Computed values

Al(C₂H₅)₃ adsorbed on the C₂H₅-precovered Al-terminated Al₃Ta(110) surface (5.0 C₂H₅/nm²), cell cross-section 1.4 nm^2
functional: r²SCAN+rVV10//rev-vdW-DF2
remark: the same calculation in rev-vdW-DF2 missed its lab check on clean surfaces; it may split as it lands
adsorbate binding energy (negative = attractive): -0.59 eV

4H-SiC, Sc_{Si}-Va_{C} complex, C_h–Si_k site pair, total magnetization 0 μ_B (q = -1) and 1 μ_B (q = -2)
functional: r²SCAN
remark: the spin is unsure; this method missed its lab check
E(-/2-) - E_VBM: 2.28 eV
E_CBM - E(-/2-): 0.33 eV

TiSi₂ [Cmcm], Bᵢ, lowest-energy site, B coordinated by 3 Si and 2 Ti, referenced to α-rhombohedral B
functional: r²SCAN+rVV10 on rescaled r²SCAN geometries
remark: not checked against measurements
heat of solution without zero-point correction: 2.34 eV

reaction Mo(acac)3* + O* → Mo(CH3C(O)CC(CH3)O)(acac)2* + OH* on Mo(110) precovered with 6.8 O per nm², 1.75 nm² cell, acac: acetylacetonate
functional: RPBE//rev-vdW-DF2
remark: close to its periodic image, so may depend on the cell's size
reaction barrier referenced to the separately adsorbed reactants: 1.95 eV

N vacancy close to the Si(001)/Si₂N₂O interface, within a-Si₂N₂O, 1.4 Å beyond interface 1, first shell of 3 Si
functional: TASK
remark: one site in one model; one charge is only metastable; the same calculation in HSE06 missed its lab check
trap energy ET − EV for the +1/0 transition, referenced to the Si valence band: 1.51 eV

InGaZnO₄ in the amorphous phase, O atom (bonded to 1 In and 3 Zn; 2.71 Å from the defect) at an O vacancy with one H 2.2 Å away (charge -1; as H on metal; the missing O was bonded to 1 Ga and 2 Zn; the metals nearest to the vacant site are Zn at 1.6 Å, Ga at 1.7 Å, Zn at 1.7 Å, Zn at 2.7 Å and Zn at 3.3 Å)
functional: LAK on r²SCAN geometries
remark: such values missed their lab check; a learned potential made the glass; it may ionize in a larger cell; metals trap two of the electrons, and in HSE06 such forms are almost never as stable as charge +1; the sign means little, as η is near 1
C_Q(¹⁷O): 1.78 MHz

NiSi [Pnma], MnP-type phase, cell edges b < a < c, uniaxial strain ⊥ (010), laterally clamped
functional: r²SCAN
longitudinal elastic constant CL in the small-strain limit: 242 GPa

the reaction BH3* → BH2* + H* on Ru(0001) precovered with 3.1 Me-amd per nm², 1.59 nm² cell, Me-amd: N,N'-dimethylacetamidinate
functional: rev-vdW-DF2
length of the breaking B-H bond in the transition state: 2.09 Å
rigid-slab imaginary frequency at the first-order saddle point, given as a positive number: 326 cm⁻¹
q_Bader(ads) at the TS: -0.33 e
zero-point energy contribution to the forward activation barrier: -0.08 eV